We ran r²SCAN+rVV10 on Sr₃AlP₃ in Pnma and found that its average volume of strontium atoms by Bader partitioning is 19.8 Å3, its average volume of aluminum atoms by Bader partitioning is 7.5 Å3 and its average volume of phosphorus atoms by Bader partitioning is 38.5 Å3. When C₁₃H₁₄Cl₂N₂Zn in P2₁/m is calculated with r²SCAN+rVV10 shifted to the HSE06 gap, the n∞ is 1.74, the optical permittivity ε_opt is 3.03, the real refractive index (589 nm) is 1.78, the Δn(λ → ∞) is 0.169, the Δn at 589 nm is 0.185 and the constringence is 29. When Rh₅ZnGa₄ in P4/mmm is calculated with r²SCAN, the perceptual lightness L* is 75, the CIE a* is -1, the b* is -1 and the chroma in the CIE L*a*b* colour space is 1. When PaHBr2 in R3m is calculated with r²SCAN+rVV10, the n(Br 4p) per atom summed over filled states is 5.1 and the normalized first moment of the occupied Br 4p projected density of states about EF is -5.26 eV. We ran r²SCAN+rVV10 on CsC₄O₃SF₉ in P2₁ and found that its mean net atomic charge of Cs from Bader analysis is 0.93 e, its mean net atomic charge of C from Bader analysis is 1.43 e, its mean net atomic charge of O from Bader analysis is -1.41 e, its mean net atomic charge of S from Bader analysis is 3.48 e and its mean net atomic charge of F from Bader analysis is -0.66 e. We ran r²SCAN on Mn3Ni4Zn in R-3m and found that its average volume of manganese atoms by Bader partitioning is 11.0 Å3, its average volume of nickel atoms by Bader partitioning is 13.2 Å3 and its average volume of zinc atoms by Bader partitioning is 11.7 Å3. When Ba2La4As3O2 in I4/mmm is calculated with r²SCAN+rVV10, the shear modulus G is 30.8 GPa, the elastic modulus (E) is 79.3 GPa, the lateral contraction ratio ν is 0.29, the calculated density is 6.04 g/cm³, the B is 61.7 GPa and the universal anisotropy index A^U is 0.42. When C₁₇H₁₄CuN₃S in P1̄ is calculated with r²SCAN+rVV10 shifted to the HSE06 gap, the computed absorption onset energy minus bandgap is 0.01 eV, the threshold energy for direct absorption of 10 per micrometer is 3.84 eV, the α_dir(589 nm) is 0.00 per μm and the ideal solar conversion efficiency of a 0.5 micron thick PV cell without phonon-assisted absorption is 18.5 %. When Na₂CuAs in Cmcm is calculated with HSE, the computed VBM–CBM gap is 1.29 eV. We ran r²SCAN+rVV10 on Cs₂HfCl₈ in C2/m and found that its effective hole mass parallel to b is 1.4 m_0, its mh* (20° from a*) is 5.0 m_0 and its mh at 20° to [001] is 23 m_0. We ran r²SCAN on Mg₂Zr₃NiIr₂Al in Amm2 and found that its average volume per atom is 17.7 Å³ per atom. When AuSb₃ in R3̄m is calculated with r²SCAN+rVV10, the ε″ (interband, 0.5 eV) is 150, the ε″ (interband, 0.75 eV) is 71, the ε″ (interband, 1 eV) is 55, the ε″ (interband, 1.25 eV) is 49, the ε″ (interband, 1.5 eV) is 42 and the ε″ (interband, 2 eV) is 17.